| compound | symmetry | functional | avg. distance from Ru to its 10 NNs [angstrom] |
|---|---|---|---|
| Sn₃Ru₂Fe | Imma, No. 74 | PBEsol | 2.728 |